First-principles data

[HSE06] RbSm2CuS4 (space group Cmcm) (remark: 4f levels left out): calculated minimum direct band gap = 2.05 eV
[r2SCAN] LiSbO3 (space group R-3): ρ_calc = 5.19 g/cm³, energy relative to competing phases = 30 meV per atom, cohesive energy (E_coh) = 4.35 eV atom⁻¹
[HSE06] LiAlAs2O7 (space group C2): calculated minimum direct band gap = 5.70 eV
[r2SCAN] LaSnO (space group P4/nmm): average interband ε2 from 800 to 2500 nm = 10.0, average 700–1350 nm optical absorption per particle volume for a small spherical nanoparticle in water = 4.5 μm² per μm³, average 400–700 nm optical absorption per particle volume for a small spherical nanoparticle in water = 17.3 μm² per μm³
[r²SCAN+U] Ca3LaCr2Ti2O12 (space group P1): net magnetic moment μ = 0.00 μB per atom
[r²SCAN+rVV10] ZrNbO4 (space group C2/m): ρ_calc = 4.93 g/cm³, energy relative to competing phases = 134 meV per atom, cohesive energy (E_coh) = 7.21 eV atom⁻¹
[r²SCAN, for the best-conducting or the mean polarisation] VFeAs2 (space group P21/m), wavelength: 633, thickness: 10 (remark: above a zero of ε1 at 0.71 eV that is too damped to count): lowest plasmon energy (best-conducting or mean polarization) = 20.18 eV
[r²SCAN+DMFT at 600 K with no U on the anions] Ti8C2N3 (space group R-3m), double counting: following, bands: r2scan, kelvin: 600, wavelength: 5000: band gap in the paramagnetic state (DMFT optics) = 0.0 eV, reflectance at a wavelength of 5000 nm from dynamical mean-field theory = 85 %, DMFT absorption coefficient at 5000 nm = 27.1 per μm, DMFT optical spectral weight below 0.5 eV relative to band theory = 95 %, flat-surface solar absorptivity calculated by DMFT = 46.3 %, DMFT-calculated visible light transmission (VLT) through a 10 nm metal layer = 27 %
[r2SCAN] Sr2Ti3O8 (space group C2/m): shear modulus of elasticity = 94 GPa, Young's modulus = 236 GPa
[r2SCAN] ScZrN (space group P-6m2): λ⟨ω²⟩ (r2SCAN, with any SOC correction) = 157 meV², Allen-Dynes logarithmic average frequency ωln (r2SCAN, any SOC correction included) = 12.5 meV
[HSE06] α-La2S3: largest eigenvalue of the κl tensor at 300 K (HSE06 + BTE) = 3.40 W m⁻¹ K⁻¹
[r2SCAN] MAX-phase Hf2AlC: calculated band gap = 0.00 eV
[PBEsol] SrSc2O2 (space group I4/mmm), (001)-oriented surface: E_surf = 0.67 J m-2
[r2SCAN] TbPt2Cu3 (space group P6/mmm), (20-21) surface: WF = 4.03 eV
[r²SCAN, for the best-conducting or the mean polarisation] rock-salt ZrC (space group Fm-3m) (remark: above a zero of ε1 at 0.61 eV that is too damped to count): lowest plasmon energy (best-conducting or mean polarization) = 15.92 eV
[r2SCAN] CuCd2GaTe4 (space group I-4): volume = 31.0 Å^3/atom
[r2SCAN] Sc3Ru2Ge3 (space group Cmcm): ρ_calc = 6.52 g/cm³, energy relative to competing phases = 48 meV per atom, cohesive energy (E_coh) = 5.35 eV atom⁻¹, electronic density of states at the Fermi level N(EF) = 0.37 per eV per atom
[r2SCAN] Nb2Ni3Se8 (space group Pbam): formation energy from the elements = -0.70 eV atom⁻¹
[r²SCAN+rVV10] KSnO2 (space group P-1): CB to CB+1 separation ΔE at the CBM k-point = 0.28 eV, closest approach in energy of the top valence band to the next lower band around the VBM = 0.31 eV, mh* along the lightest direction = 1.27 m₀, highest hole effective mass in any crystal direction = 18.61 m₀, magnitude of the exchange splitting of the valence band edge = 0.00 eV, VB1–VB2 splitting at the VBM = 0.48 eV
[r²SCAN+rVV10] AgAlCl4 (space group I-4), (213)-oriented surface (remark: perhaps lowered by a distortion): E_surf = 0.21 J m-2
[r²SCAN+U] Sr3ScCrO6 (space group R-3c): net magnetic moment μ = 0.00 μB per atom
[r²SCAN+rVV10] Cs2SiS3 (space group C2/m), (11-2)-oriented surface (remark: perhaps lowered by a distortion): E_surf = 0.29 J m-2
[r2SCAN] BaTa2O6 (space group Cmcm): calculated band gap = 3.60 eV; vs observed: BaTa2O6 (orthorhombic): band gap 4.1 eV
[r2SCAN] CuIn2PSe2 (space group I-4m2): bulk modulus = 63 GPa
[r²SCAN+U] RbTlTe (space group Pnma): bulk modulus = 15 GPa
[vdW-DF3-opt2] laitakarite (Bi4Se2S): formation energy from the elements = -0.28 eV atom⁻¹
[r2SCAN] Th3N4 (space group R-3m): calculated Kane parameter Ep for the transition across the lowest direct bandgap = 0.04 eV
[Meep, on r²SCAN] NbGeAs (space group P4/nmm): wire-grid extinction ratio (ER) at λ = 365 nm = 52.1 dB, optical transmission through the wire-grid polarizer (WGP) at 365 nm = 56 %
[r2SCAN] Mn2FeAl3 (space group P4/mmm): shear modulus of elasticity = 79 GPa, Young's modulus = 195 GPa
[AMSET (on HSE06's bands)] Ra3Sr3Sb2N2 (space group P63/mmc): electron mobility in the photodiode = 26.9 cm²/Vs, mobility μp of holes in the photodiode material = 45.0 cm²/Vs
[r2SCAN] delta-Ce11O20, (20-1)-oriented surface: E_surf = 0.81 J m-2
[r2SCAN] YMg2Cr3S8 (space group R-3m), (01-12)-oriented surface: VBM depth below vacuum = 5.85 eV